formula  space group  theory  share of the lattice thermal conductivity that is tunnelling between modes at 300 K by the Boltzmann equation in r2SCAN [%]  ratio of the best direction's lattice thermal conductivity to the worst's at 300 K by the Boltzmann equation in r2SCAN  lattice thermal conductivity in its worst direction at 300 K by the Boltzmann equation in r2SCAN [W/(m K)]  mean width of the phonons, as a share of their frequency, at 300 K by the Boltzmann equation in r2SCAN [%]  mean lattice thermal conductivity at 300 K by the Boltzmann equation in r2SCAN [W/(m K)]  mean lattice thermal conductivity in r2SCAN at 300 K in grains of 20 nm [W/(m K)]
trigonal Ca₂CdO₃  P3̄m1, no. 164  Boltzmann equation in r2SCAN  3.35  1.69  5.66  2.21  8.27  4.11